TASK on r2SCAN geometries gives SiGe (F-43m) with a substitutional bismuth concentration of 1.5×10²¹ cm⁻³ (6.25% of the germanium sublattice) (ordered alloy, periodic array of neutral dopants, at the undoped r2SCAN lattice, no spin-orbit coupling) (remark: not checked against measurements) a rigid-band E_F − E_CBM of the pure host at equal electron concentration of 0.369 eV and a rigid-band density of states at the Fermi level of the undoped host at the same electron concentration of 6.4e+21 per eV per cm³.
HSE06 on r2SCAN geometries predicts that InP (F-43m) with a substitutional tellurium concentration of 1.2×10²¹ cm⁻³ (6.25% of the phosphorus sublattice) (periodic array of neutral dopants, at the undoped r2SCAN+rVV10 lattice, no spin-orbit coupling) (remark: not checked against measurements; the sampled k-points may miss some valleys) has a Fermi level position above the CBM of 1.073 eV.